First-principles data

Calculations on tetragonal CO₂ (P4₂/mnm) with LAK (remark: doubtful) yield a directionally averaged hole effective mass (harmonic mean) of 2.922 m_e. Calculations on NaIn4I5 (R-3m) with DFT (PBEsol) yield a directionally averaged hole effective mass (harmonic mean) of 0.303 m_e, an isotropic shear modulus μ (Hill approximation) of 7.02 GPa, an E_VRH of 18.61 GPa, an elastic stiffness constant C11 of 26.20 GPa and an elastic stiffness constant C12 of 10.34 GPa. With TASK, we obtain for tetragonal Zr₃Pt₄As₄ (I-42m) a directionally averaged hole effective mass (harmonic mean) of 0.263 m_e. With DFT (r2SCAN), we obtain for orthorhombic Li₂SiSe₂S (Cmc2₁) a directionally averaged hole effective mass (harmonic mean) of 0.895 m_e. With rev-vdW-DF2, we obtain for RhTeCl (C2/m) a directionally averaged hole effective mass (harmonic mean) of 1.008 m_e. Calculations on TaMoReSe6 (Cm) with vdW-DF-C09 yield a directionally averaged hole effective mass (harmonic mean) of 1.134 m_e. With TASK, we obtain for tetragonal LuAgSe₂ (P-42₁m) a directionally averaged hole effective mass (harmonic mean) of 0.519 m_e. Calculations on GaSeTe (P1) with DFT (r2SCAN) yield a directionally averaged hole effective mass (harmonic mean) of 0.354 m_e, an isotropic shear modulus μ (Hill approximation) of 16.89 GPa, an E_VRH of 41.70 GPa, a Poisson's ratio (Hill) of 0.234 and a longitudinal acoustic velocity (polycrystalline average) of 2.991 km s⁻¹. Calculations on trigonal YLuAl₂O₆ (P-3m1) (-1% axial strain in the [1-100] direction) with revTPSS yield a directionally averaged hole effective mass (harmonic mean) of 1.195 m_e, a ΔE vs. the undeformed cell of 1.476 meV per atom and a uniaxial tensile stress (negative in compression) of -1.833 GPa. With DFT-LDA, we obtain for monoclinic C₆H₆S₆ (P2₁/c) (uniaxial ε_[010] = +2.4%, ε_⊥ = 0) (remark: doubtful: a control may not isolate what it is meant to, or may not be quite as described) a directionally averaged hole effective mass (harmonic mean) of 3.791 m_e. Calculations on triclinic ordered LaIn₀.₂₅Ga₀.₇₅O₃ (P-1) with DFT-LDA yield a directionally averaged hole effective mass (harmonic mean) of 2.308 m_e. With optB88-vdW, we obtain for InSc4N5 (I4/m) (+1.5% biaxial strain in the (001) plane, other dimensions held) a directionally averaged hole effective mass (harmonic mean) of 0.446 m_e.